Relaxed structures from a DFT study of an As vacancy near the interface of Al2O3 on cation-terminated In0.5Ga0.5As(001)

They can include metastable forms and reference structures, such as a clean host or a free molecule. Learned potentials proposed many of the starting structures, and made any amorphous part.

A periodic cell (Al116As95Ga56H4In56O196, charge +3), relaxed in HSE06:
523
Lattice="11.849 11.7451 0 -11.849 11.7451 0 0.4268 0.5867 31.418" pbc="T T T"
In -5.33 5.632 0.022
In -11.366 11.868 0.049
In -5.334 17.392 0
Ga -2.755 3.147 0.093
O -3.988 10.59 0.128
O 7.863 10.586 0.124
In 0.497 11.847 0.056
Ga -2.764 14.885 0.069
Ga 2.664 3.328 0.222
Ga 2.667 15.055 0.216
In -0.406 6.605 0.269
In -0.425 18.367 0.262
In -5.708 11.807 0.458
In 6.144 11.807 0.451
Ga -8.934 9.182 0.836
Ga 2.931 9.166 0.827
Ga -2.88 9.272 0.822
Ga 8.974 9.279 0.826
As 4.404 4.755 1.508
As 4.4 16.491 1.507
As -1.585 16.465 1.641
As -1.58 4.724 1.66
As -4.308 7.46 1.742
As -4.194 13.556 1.651
As 7.658 13.553 1.654
As -4.302 19.204 1.735
As 1.565 7.473 1.819
As -10.149 13.416 1.812
As 1.701 13.409 1.812
As 1.553 19.225 1.814
As -1.296 10.778 1.861
As 10.557 10.785 1.862
As -7.416 10.635 2.006
As 4.439 10.63 1.997
In 0.065 3.221 3.088
In -5.907 15.021 3.052
In 0.064 14.97 3.075
In 5.945 15.021 3.052
Ga -2.947 6.081 3.239
Ga 3.127 6.094 3.175
In 6.024 8.968 3.247
Ga -2.814 12.115 3.205
Ga 9.039 12.116 3.209
Ga -2.942 17.823 3.232
Ga 3.122 17.842 3.163
In -5.836 8.966 3.255
In 0.097 9.125 3.279
In 0.097 20.876 3.286
Ga -8.828 12.104 3.388
Ga 3.029 12.102 3.379
As 1.709 4.632 4.611
As -4.202 10.54 4.606
As 7.657 10.537 4.604
As 1.705 16.384 4.592
As -1.515 1.852 4.699
As -4.31 4.628 4.683
As -7.497 7.607 4.713
As -1.531 7.593 4.659
As 4.369 7.607 4.715
As -7.365 13.561 4.706
As -1.519 13.599 4.686
As 4.487 13.56 4.697
As -4.307 16.37 4.678
As -1.525 19.334 4.655
As -10.153 10.552 4.784
As 1.7 10.551 4.769
In 0.053 0.321 6.135
Ga 3.057 3.229 6.14
In -5.864 6.138 6.128
In 0.109 6.122 6.059
In 6.006 6.144 6.13
Ga -2.875 9.087 6.109
Ga 8.992 9.091 6.108
In -5.793 11.997 6.097
In 6.072 12.009 6.083
In 0.059 12.071 6.112
Ga 3.064 14.991 6.117
In 0.127 17.878 6.066
Ga -2.906 3.231 6.169
Ga -8.806 9.083 6.212
Ga 3.068 9.106 6.189
Ga -2.899 14.979 6.168
As 1.693 1.757 7.617
As -1.495 4.707 7.601
As 4.419 4.686 7.625
As -4.27 7.639 7.583
As 1.673 7.604 7.585
As 7.628 7.615 7.582
As -7.404 10.57 7.612
As -1.524 10.575 7.584
As 4.461 10.584 7.608
As 10.331 10.564 7.605
As -4.236 13.468 7.623
As 1.679 13.534 7.574
As 7.609 13.473 7.63
As -1.481 16.445 7.583
As 4.406 16.432 7.624
As 1.666 19.333 7.621
Ga -2.905 6.163 9.015
Ga 3.051 6.174 9.018
In 0.077 9.087 8.995
In 6.075 9.114 9.033
Ga 3.085 12.107 8.998
Ga -2.824 17.914 9.041
In 0.079 3.209 9.062
In -5.855 9.081 9.084
Ga -8.795 12.013 9.064
Ga -2.868 12.014 9.087
Ga 8.982 12.02 9.086
In -5.826 14.954 9.068
In 0.089 14.974 9.07
In 6.009 14.959 9.065
Ga 3.038 17.88 9.078
In 0.065 20.819 9.051
As 1.633 10.643 10.435
As -4.24 4.708 10.529
As 4.488 7.559 10.515
As -1.554 7.679 10.509
As -10.181 10.539 10.512
As -4.246 10.544 10.547
As -7.424 13.487 10.535
As -4.179 16.426 10.497
As 4.412 19.329 10.544
As 1.721 4.723 10.558
As 7.622 10.549 10.576
As -1.483 13.478 10.551
As 4.417 13.506 10.561
As 10.352 13.493 10.573
As 1.667 16.439 10.56
As -1.489 19.347 10.566
Ga 3.363 9.411 11.544
In -0.233 5.872 11.764
Ga 3.029 3.168 11.979
Ga -2.957 9.054 12.036
Ga 8.997 9.064 12.015
In -5.807 12.044 12.01
In 11.937 11.975 12.01
In 6.059 12.075 12.012
Ga -2.82 14.99 11.999
Ga 3.039 14.984 12.004
Ga 8.942 14.968 11.991
In -5.656 17.932 12.012
In 6.01 17.885 12.035
Ga 3.002 20.781 11.953
In 0.12 12.065 12.063
In 0.108 17.899 12.069
As -7.458 10.51 13.336
As -7.266 16.332 13.334
As -1.545 10.533 13.425
As 4.394 10.516 13.401
As 1.656 1.778 13.455
As -4.263 7.6 13.543
As 10.336 10.509 13.491
As -4.184 13.537 13.455
As 1.663 13.57 13.518
As 7.611 13.567 13.51
As -1.455 16.39 13.541
As 4.415 16.409 13.492
As 1.674 19.392 13.545
As -1.578 4.682 13.6
As -4.134 19.335 13.583
Ga -8.78 11.981 14.755
Ga 3.031 12.015 14.817
In 6.037 9.118 14.87
In -5.883 9.165 14.895
Ga 8.976 12.024 14.886
Ga -2.857 12.054 14.914
Ga 3.053 17.871 14.946
In -0.031 3.091 14.981
In -5.788 14.885 15.016
In 5.937 14.942 15.025
In -0.028 20.744 15.041
Ga -2.907 6.203 15.113
In 0.085 14.972 15.132
Ga -2.765 17.809 15.081
Ga 3.626 5.709 15.182
In -0.476 9.277 15.399
As -10.27 10.725 16.224
As 1.977 4.367 16.258
As 1.594 10.601 16.282
As -4.391 10.766 16.314
As 7.445 10.765 16.308
As -7.232 13.103 16.301
As 4.534 7.562 16.418
As 4.524 13.18 16.365
As 4.494 19.331 16.379
As -1.441 13.309 16.522
As 10.334 13.337 16.521
As -4.153 16.279 16.532
As 7.614 16.313 16.524
As 1.786 16.436 16.505
As -1.409 19.189 16.677
As -1.506 7.386 16.798
Ga 2.902 20.828 17.413
Ga -3.149 9.095 17.542
Ga 8.821 9.135 17.467
Ga 2.872 8.985 17.582
Ga -8.645 14.4 17.693
Ga 3.083 14.621 17.663
In -5.473 6.448 17.822
In -5.306 18.213 17.814
In 0.411 0.518 18.034
Ga -2.943 14.536 18.038
Ga 8.856 14.628 18.034
In 0.438 12.184 18.102
O 1.479 7.833 18.235
O 1.544 19.774 18.162
In 1.641 5.773 18.285
In -5.707 12.096 18.332
In 6.143 12.137 18.345
In 0.576 17.935 18.336
O -4.537 8.175 18.429
O 7.464 8.193 18.407
O 1.641 2.142 18.617
O 1.625 13.838 18.61
O 7.877 13.279 18.947
H -2.193 3.773 19.02
O 3.338 9.931 18.988
O -3.988 13.235 18.953
O -7.491 15.113 18.957
O 4.339 15.092 18.957
H -2.195 15.454 19.042
O -9.018 10.058 19.083
O 8.879 10.203 19.053
O -3.181 10.178 19.162
O 3.369 6.023 19.538
O 3.351 17.773 19.531
O -7.51 12.501 19.578
O 4.419 12.475 19.626
Al 1.399 20.753 19.603
O -6.134 10.306 19.686
O 0.808 4.663 19.827
Al 4.641 4.842 19.826
Al 0.851 8.35 19.773
O -0.625 9.236 19.844
Al -4.675 9.308 19.799
Al 7.397 9.339 19.79
O 5.993 10.403 19.765
O 0.735 16.359 19.775
Al 4.563 16.592 19.814
O -5.78 17.628 19.775
O 6.048 17.593 19.805
O -0.278 21.128 19.87
O -0.202 11.677 19.99
O 11.687 11.824 19.956
Al 1.194 2.955 20.128
Al 10.257 10.674 20.139
Al 1.18 14.696 20.093
Al -1.746 10.668 20.163
Al -7.82 10.844 20.153
Al 4.226 10.795 20.169
O -0.017 18.714 20.454
Al -7.421 14.007 20.624
Al 4.422 14.008 20.604
O 0.005 7.08 20.712
O -0.359 2.559 20.834
Al -3.815 13.232 20.782
Al 8.047 13.257 20.777
O -0.358 14.222 20.811
O 2.258 8.357 20.866
O -5.542 13.982 20.91
O 6.317 13.993 20.919
Al 3.102 18.561 21.023
O 2.309 20.086 20.955
O 2.655 2.948 21.112
Al 3.145 6.888 21.058
O -2.261 12.268 21.119
O 9.611 12.259 21.125
O 2.628 14.681 21.103
O -4.7 8.238 21.239
O 7.272 8.209 21.187
Al 0.484 5.546 21.318
Al 0.475 17.263 21.252
Al -0.797 20.098 21.331
Al -5.661 6.713 21.381
Al 6.269 6.739 21.361
O -7.063 15.795 21.396
O 4.768 15.784 21.393
O -2.247 21.272 21.355
Al -0.987 8.435 21.5
O -2.366 9.672 21.54
O -3.249 14.855 21.513
O 8.601 14.879 21.515
Al -0.402 12.58 21.651
Al 11.441 12.637 21.661
O 3.28 10.631 21.785
O -8.655 10.651 21.791
O -4.49 11.932 21.927
Al -1.514 15.023 21.943
Al -5.064 15.436 21.944
Al 6.742 15.459 21.938
Al -1.535 3.325 21.966
O 2.18 5.692 21.991
O 4.619 6.956 21.953
O 7.396 11.984 21.961
O 2.129 17.408 22.005
O 4.552 18.671 22.005
O -0.9 4.963 22.247
O -7.504 12.929 22.178
O 4.352 12.965 22.191
O -0.872 16.655 22.226
Al 2.17 9.306 22.396
O -10.571 12.717 22.388
O 1.283 12.655 22.387
O -4.874 17.194 22.352
O 6.941 17.209 22.382
Al 3.103 4.108 22.458
O -2.048 7.442 22.525
O 0.335 9.138 22.498
Al 3.088 15.832 22.454
O -1.897 19.15 22.467
Al -3.298 20.306 22.497
O 0.37 20.805 22.528
Al 2.184 21.011 22.475
Al -3.462 8.607 22.579
Al 6.026 12.865 22.644
Al -5.834 12.825 22.652
Al -2.848 11.461 22.814
Al 9.014 11.532 22.828
Al -8.962 12.122 22.835
Al 2.92 12.109 22.812
O -0.971 11.459 23.046
O 10.901 11.45 23.015
O -0.81 2.337 23.248
O -0.8 14.061 23.244
O -5.295 14.436 23.375
O 6.564 14.466 23.383
Al -1.596 6.077 23.529
O 2.886 8.103 23.546
Al -1.537 17.784 23.492
O 1.616 3.792 23.594
O 1.631 15.489 23.618
O 2.904 19.86 23.638
O 4.186 4.777 23.71
O 8.608 9.976 23.65
O 4.175 16.506 23.71
Al 1.072 2.095 23.801
Al 3.825 6.578 23.837
O 7.647 7.706 23.823
O -3.343 9.995 23.754
Al 0.007 10.28 23.842
Al 1.079 13.797 23.793
Al 3.815 18.311 23.83
Al -0.013 21.98 23.814
O -4.285 7.713 23.903
O -2.98 12.911 23.942
O 1.839 10.345 24.03
O 8.882 12.938 23.976
Al -4.543 17.757 24.048
Al -4.605 6.009 24.086
O 1.826 22.102 24.057
O -2.871 16.94 24.241
O -2.911 5.207 24.264
O -0.089 6.399 24.424
O -5.648 12.208 24.4
O 6.212 12.23 24.398
O 2.826 13.028 24.357
O -9.026 13.069 24.359
O -0.067 18.105 24.439
Al -4.473 13.513 24.614
Al 7.372 13.541 24.624
Al 1.192 5.151 24.726
O 5.321 6.848 24.709
Al 1.207 16.851 24.736
O 5.29 18.556 24.759
Al -1.513 13.425 24.9
Al 10.34 13.461 24.93
Al 2.433 8.972 25.033
Al 8.218 8.962 25.089
Al 2.423 20.743 25.096
O 0.27 1.495 25.242
O 2.641 5.989 25.23
Al -3.681 8.952 25.163
O -0.801 9.583 25.236
O 0.265 13.188 25.228
Al -6.769 16.386 25.241
O -5.021 16.544 25.236
O -0.793 21.317 25.236
Al 5.042 16.399 25.261
O 6.801 16.532 25.276
O 2.65 17.69 25.259
O 6.4 9.572 25.386
O -5.491 9.56 25.451
O -2.342 19.327 25.544
O -2.353 7.583 25.561
Al -3.301 4.166 25.732
Al -0.426 7.806 25.709
Al -3.28 15.897 25.71
Al -0.419 19.524 25.7
O -1.585 3.398 25.784
O -1.583 15.11 25.779
Al -6.441 8.163 25.926
Al 5.438 8.186 25.877
Al -5.753 11.242 25.888
Al 6.114 11.244 25.871
Al -8.137 13.229 25.895
Al 3.714 13.213 25.888
O -7.198 14.782 25.97
O 4.633 14.78 25.978
O -3.986 14.279 26.062
O 7.869 14.284 26.085
O 1.279 8.338 26.17
O 3.757 8.768 26.151
O 1.267 20.071 26.206
O 3.742 20.521 26.216
O 1.06 4.343 26.299
O -2.087 12.258 26.283
O 9.786 12.271 26.294
O 1.055 16.057 26.318
O -7.254 11.838 26.559
O 4.608 11.824 26.551
O -3.231 9.709 26.733
O 8.63 9.722 26.681
Al -1.546 10.525 26.709
Al 10.321 10.526 26.697
Al 0.758 12.808 26.841
Al 0.757 1.077 26.85
O 4.55 5.378 26.875
O 4.543 17.11 26.921
Al 2.644 5.135 27.009
O -0.68 6.596 27.049
Al 2.634 16.859 27.032
O -0.688 18.325 27.047
Al -2.45 18.413 27.046
Al -0.401 3.697 27.09
Al -2.446 6.67 27.067
O -5.247 7.473 27.095
O 6.607 7.49 27.062
O 0.257 11.194 27.062
O 2.413 13.237 27.124
O -9.437 13.261 27.128
Al -0.413 15.421 27.095
O 0.276 22.945 27.056
O -4.885 12.079 27.228
O 6.977 12.075 27.219
O -3.107 16.806 27.248
O -3.104 5.063 27.271
Al -3.368 13.049 27.383
Al 8.489 13.041 27.385
Al 2.631 8.127 27.551
Al 2.617 19.856 27.593
Al -6.981 15.438 27.734
Al 4.868 15.421 27.746
O -0.276 2.104 27.874
O -0.28 13.825 27.874
O 1.95 6.49 27.959
Al 7.665 8.857 28.017
O 1.938 18.214 27.986
Al 5.622 6.357 28.099
Al -4.189 8.836 28.068
Al 5.62 18.08 28.133
O 3.119 3.844 28.198
O -0.994 9.457 28.208
O 3.115 15.563 28.217
O -0.999 21.224 28.209
Al 0.297 6.235 28.44
O 4.2 7.596 28.352
O 6.095 9.722 28.427
Al 5.434 12.135 28.356
Al -6.418 12.162 28.368
Al 0.278 17.962 28.444
O 4.191 19.323 28.39
O -2.956 7.47 28.486
O -5.743 9.703 28.48
O -6.925 13.88 28.487
O 4.927 13.856 28.483
O -3.069 14.437 28.534
O 8.829 14.432 28.549
O -5.574 16.39 28.455
O 6.285 16.365 28.478
O -2.962 19.229 28.453
Al 0.393 10.422 28.606
Al 0.387 22.189 28.614
O -0.066 4.526 28.68
O 1.993 9.545 28.652
Al -3.836 15.989 28.711
Al 8.027 15.978 28.73
O -0.084 16.252 28.687
O 1.981 21.297 28.675
O -2.598 12.077 28.838
O 9.249 12.078 28.839
Al -8.754 13.731 28.759
Al 3.096 13.709 28.756
O -8.117 11.933 29.148
O 3.733 11.916 29.142
Al -1.245 13.14 29.236
Al 10.571 13.187 29.226
Al -6.642 8.565 29.432
Al 5.217 8.581 29.399
Al -1.834 20.237 29.445
Al -1.821 8.485 29.463
O -3.364 9.517 29.533
O 8.464 9.519 29.504
O 6.182 7.121 29.733
O -0.368 7.205 29.68
Al -8.802 10.496 29.745
Al 3.048 10.481 29.738
O -0.066 11.769 29.719
O -0.393 18.944 29.674
O -0.077 23.55 29.71
O -5.669 7.107 29.76
Al -3.775 11.169 29.779
Al 8.078 11.169 29.777
O 6.527 12.042 29.835
O -5.322 12.053 29.84
O 1.738 2.164 29.921
O 1.732 13.88 29.919
Al 0.647 3.56 30.018
Al 0.646 15.283 30.015
O -3.541 16.509 30.434
O -3.532 4.757 30.451
O -0.951 2.709 30.566
O -7.665 9.391 30.573
O 4.197 9.382 30.558
O -0.956 14.429 30.559
H -7.701 15.031 30.675
H 4.155 15.002 30.681
O 1.491 4.668 31.076
O 1.493 16.388 31.071
O -1.378 8.794 31.192
O -9.696 10.798 31.229
O 2.157 10.771 31.225
O -1.388 20.555 31.173
